[PET-OMat-S (machine-learned potential)] hcp gold: shear modulus (VRH average) = 12.84 GPa, E_Hill = 37.32 GPa, elastic tensor component C11 = 151.6 GPa, elastic tensor component C12 = 134.9 GPa, elastic tensor component C13 = 115.4 GPa, elastic tensor component C33 = 154.2 GPa [experimental value: Au (Fm-3m): shear modulus = 28.5 GPa (polycrystal, hard drawn); Au (fcc, Fm-3m): Young's modulus = 78.5 GPa (hard-drawn metal)]
[DFT (PBEsol)] SiGe in Cm: shear modulus (VRH average) = 56.44 GPa, E_Hill = 137.5 GPa
[PET-OMat-S (machine-learned potential)] rhombohedral ScBi2FeO6 (scandium bismuth iron oxide) in R3 (remark: not the ground state): shear modulus (VRH average) = 48.44 GPa, E_Hill = 125.6 GPa, elastic tensor component C11 = 205.5 GPa, elastic tensor component C12 = 104.5 GPa, elastic tensor component C13 = 49.84 GPa, elastic tensor component C33 = 141.6 GPa
[PET-MAD-S 1.6 (machine-learned potential)] Ta6CN5 in P2/m: shear modulus (VRH average) = 90.84 GPa, E_Hill = 244.1 GPa, Poisson's ratio (Voigt–Reuss–Hill average) = 0.344, longitudinal sound velocity vl (polycrystalline) = 5.053 km/s, speed of sound (shear waves, polycrystal) = 2.466 km/s, θD^el = 372.9 K